HfCu₂AgLiTe₂S₂ [No. 35] by r2SCAN -> density 5.74 g/cm³, energy above competing phases 115 meV/atom, cohesive energy 3.97 eV/atom